At the HSE06 on r²SCAN geometries level, an O atom (bonded to 3 Ga; 2.90 Å from the defect) at interstitial H (charge +1; as a hydroxyl; nearest metals Ga at 2.5 Å, Zn at 2.6 Å, Ga at 2.8 Å, Ga at 3.4 Å and Zn at 3.5 Å) in a-Ga-Zn-O (cation ratio Ga:Zn = 5:1) (remark: such values missed their lab check; a learned potential made the glass; includes a lasting rearrangement of the glass) shows a ¹⁷O quadrupole coupling C_Q (eQV_zz/h) of 6.55 MHz.
At the r²SCAN-D4/SMD//B3LYP-D4 level, the aqueous cleavage of the Si-O bond of Si(CH(CH3)2)(OH)2-OSiH3 (a cluster model of a low-k film or a silane's monolayer) by HF with H3O⁺ (1 M pre-complexed etchant, +3 explicit H2O, associative route) (remark: this method missed its lab check) shows a free energy of the pre-reaction complex with respect to the isolated reactants at 25 °C of 24.3 kJ/mol, a relative Gibbs free energy of TS1 (Si-F bond forming and 2 H transfers, 25 °C, separated reactants set to zero) of 64.6 kJ/mol, a Gibbs free energy of the first intermediate (adduct) relative to the separated reactants at 25 °C of 29.2 kJ/mol, a free energy of the hydrogen-transfer transition state TS2 with respect to the isolated reactants at 25 °C of 51.4 kJ/mol, a Gibbs free energy of the second intermediate (adduct) relative to the separated reactants at 25 °C of 52.4 kJ/mol and a ΔG‡ for H transfer via TS3 measured from the separated reactants at 25 °C of 52.7 kJ/mol.
At the optB88-vdW//rev-vdW-DF2 level, the surface reaction CHCH(O)CHC(ads) + O(ads) → CCHCH(C)O(ads) + OH(ads) on Ir(111) (remark: the same calculation in rev-vdW-DF2 missed its lab check; a much lower path may exist) shows an activation barrier with respect to the separately adsorbed reactants of 1.55 eV.
According to r²SCAN+rVV10, Sc-doped antipolar orthorhombic Pbca Hf0.5Zr0.5O2 with 6.25% Sc on the cation sites and 1.56% charge-compensating O vacancies on the O sites (film constrained in plane to the (111) net of the polar phase, biaxially strained by -1%, own lowest-energy orientation, alloy modeled by one Hf15Zr15Sc2O63 SQS) (remark: not checked against measurements) has a relative energy with respect to the ferroelectric Pca2_1 film of -16.0 meV per formula unit.
According to PBEsol (partly with r²SCAN force constants) + T-matrix and Boltzmann transport, a silicon interstitial defect (Si_i) in Ge (charge +2, defect conc. 1E20 cm-3, w/o free-carrier scattering) (remark: the same calculation in r2SCAN missed its lab check on dopants that give free carriers; from a small supercell, whose images affect the defect strongly; the host's gap nearly or wholly closes in this functional) has a relative decrease in lattice thermal conductivity κ_L at 300 K of 27 % and a Δ(1/κ) at 300 K of 7.3 m K/kW.
At the r2SCAN level, antipolar o-ZrO2 (Pbca) with 3.12% of cation sites occupied by Ca and 3.12% by Mo (zero external stress, random alloy modelled by one Zr30CaMoO64 SQS) (remark: not checked against measurements) shows an energy above the polar orthorhombic phase (Pca2_1) of -9.3 meV per formula unit.
At the LAK on r²SCAN geometries level, an O atom (bonded to 1 In, 2 Ga and 1 Zn; 2.88 Å from the defect) at an O vacancy holding one H (charge +1; as H on metal; the missing O was bonded to 1 In, 2 Ga and 1 Zn; nearest metals Ga at 1.8 Å, Ga at 2.1 Å, In at 2.2 Å, Zn at 2.4 Å and Zn at 3.6 Å) in amorphous In-Ga-Zn oxide (In:Ga:Zn = 1:2:1) (remark: such values missed their lab check; a learned potential made the glass) shows a ¹⁷O quadrupole coupling C_Q (eQV_zz/h) of 1.98 MHz.
At the one-shot HSE06 on r²SCAN+rVV10 orbitals and geometries level, a free-standing (101) film of 8 cation layers cut from polar orthorhombic (Pca21) HfO2 (polar axis c, with 1 H2O taken up on each face per 36 Å² cell) (remark: the same calculation in r2SCAN+rVV10 missed its lab check; includes the effect of the field from its faces' net charge; it may have no barrier to the lower form; only metastable) shows an adsorption energy per H2O relative to the bare film (negative if favorable) of -2.345 eV.